Calculated properties

* gas-phase reaction TiCp2Cl2 + H2 → TiCp2HCl + HCl: PBE0-D3(BJ) size of the imaginary frequency along the reaction coordinate at the transition state 285 cm⁻¹, d(H-H) of the breaking bond in the transition state 0.857 Å, d_TS(Ti-Cl), breaking bond 3.244 Å, Cl···H separation in the TS structure for the nascent bond 1.814 Å, Ti···H separation in the TS structure for the nascent bond 1.868 Å
* gas-phase reaction BiH2(OiPr) → BiH + iPrOH: PBE0-D3(BJ) size of the imaginary frequency along the reaction coordinate at the transition state 1452 cm⁻¹, d_TS(Bi-H), breaking bond 1.864 Å, d_TS(Bi-O), breaking bond 2.260 Å, O···H separation in the TS structure for the nascent bond 1.420 Å
* the gas-phase reaction TiCp2Me2 + H2O → TiCp2Me(OH) + CH4: PBE0-D3(BJ) size of the imaginary frequency along the reaction coordinate at the transition state 1065 cm⁻¹, d_TS(O-H), breaking bond 1.193 Å, d_TS(Ti-C), breaking bond 2.495 Å, C···H separation in the TS structure for the nascent bond 1.387 Å, Ti···O separation in the TS structure for the nascent bond 2.259 Å
* gas-phase reaction Al(CH3)ClI → AlI + CH3Cl: PBE0-D3(BJ) size of the transition state's single imaginary frequency 770 cm⁻¹, d_TS(Al-Cl), breaking bond 2.303 Å, d_TS(Al-C), breaking bond 2.715 Å, TS C···Cl distance (bond formation) 2.254 Å
* the gas-phase reaction Sn(hfac)2 + H2O → Sn(OH)(hfac) + Hhfac, hfac: hexafluoroacetylacetonato: PBE0-D3(BJ) size of the imaginary frequency along the reaction coordinate at the transition state 298 cm⁻¹, d_TS(O-H), breaking bond 1.326 Å, d_TS(Sn-O), breaking bond 2.805 Å, O···H separation in the TS structure for the nascent bond 1.099 Å, Sn···O separation in the TS structure for the nascent bond 2.108 Å
* gas-phase reaction IrH(PF3)4 + NH3 → Ir(NH2)(PF3)4 + H2: PBE0-D3(BJ) size of the imaginary frequency along the reaction coordinate at the transition state 698 cm⁻¹, d_TS(N-H), breaking bond 1.639 Å, d_TS(Ir-H), breaking bond 1.793 Å, forming H-H bond length in the transition state 0.896 Å, Ir···N separation in the TS structure for the nascent bond 2.080 Å
* gas-phase reaction GeCp2 + H2O → GeCp(OH) + CpH: PBE0-D3(BJ) size of the imaginary frequency along the reaction coordinate at the transition state 1117 cm⁻¹, d_TS(O-H), breaking bond 1.267 Å, d_TS(Ge-C), breaking bond 3.521 Å, C···H separation in the TS structure for the nascent bond 1.379 Å, Ge···O separation in the TS structure for the nascent bond 1.975 Å
* the gas-phase reaction Bi(OMe)3 + NH3 → Bi(NH2)(OMe)2 + MeOH: PBE0-D3(BJ) size of the imaginary frequency along the reaction coordinate at the transition state 880 cm⁻¹, d_TS(N-H), breaking bond 1.205 Å, d_TS(Bi-O), breaking bond 2.385 Å, O···H separation in the TS structure for the nascent bond 1.285 Å, Bi···N separation in the TS structure for the nascent bond 2.267 Å
* gas-phase reaction Hf(N(CH3)2)4 → Hf(CH3NCH2)(N(CH3)2)2 + HN(CH3)2: PBE0-D3(BJ) size of the transition state's single imaginary frequency 1368 cm⁻¹, d_TS(C-H), breaking bond 1.515 Å, d_TS(Hf-N), breaking bond 2.229 Å, TS N···H distance (bond formation) 1.293 Å
* gas-phase reaction In(OMe)3 → InH(OMe)2 + HCHO: PBE0-D3(BJ) size of the imaginary frequency along the reaction coordinate at the transition state 576 cm⁻¹, d_TS(C-H), breaking bond 1.718 Å, d_TS(In-O), breaking bond 2.275 Å, In···H separation in the TS structure for the nascent bond 1.853 Å
* gas-phase reaction BMe2Et → BHMe2 + C2H4: ωB97M-V size of the imaginary frequency along the reaction coordinate at the transition state 264 cm⁻¹, d_TS(C-H), breaking bond 1.860 Å, d_TS(B-C), breaking bond 1.861 Å, B···H separation in the TS structure for the nascent bond 1.231 Å
* the gas-phase reaction W(NMe2)5 → WH(NMe2)4 + MeN=CH2: PBE0-D3(BJ) size of the imaginary frequency along the reaction coordinate at the transition state 142 cm⁻¹, d_TS(C-H), breaking bond 2.058 Å, d_TS(W-N), breaking bond 2.445 Å, W···H separation in the TS structure for the nascent bond 1.806 Å
* gas-phase reaction ZnEtCl → ZnHCl + C2H4: PBE0-D3(BJ) size of the imaginary frequency along the reaction coordinate at the transition state 837 cm⁻¹, d_TS(C-H), breaking bond 1.678 Å, d_TS(Zn-C), breaking bond 2.064 Å, Zn···H separation in the TS structure for the nascent bond 1.663 Å
* gas-phase reaction GeH3(OMe) → GeH4 + HCHO: PBE0-D3(BJ) (remark: a structure keeps a stray imaginary mode) size of the imaginary frequency along the reaction coordinate at the transition state 804 cm⁻¹, d_TS(C-H), breaking bond 1.329 Å, d_TS(Ge-O), breaking bond 2.202 Å, Ge···H separation in the TS structure for the nascent bond 1.722 Å
* the gas-phase reaction Ti(iPr)Cl3 → TiHCl3 + propene: PBE0-D3(BJ) size of the imaginary frequency along the reaction coordinate at the transition state 216 cm⁻¹, d_TS(C-H), breaking bond 1.804 Å, d_TS(Ti-C), breaking bond 2.528 Å, Ti···H separation in the TS structure for the nascent bond 1.668 Å
* gas-phase reaction B(NHMe)3 → BH(NHMe)2 + HN=CH2: PBE0-D3(BJ) size of the imaginary frequency along the reaction coordinate at the transition state 403 cm⁻¹, d_TS(C-H), breaking bond 1.882 Å, d_TS(B-N), breaking bond 1.760 Å, B···H separation in the TS structure for the nascent bond 1.267 Å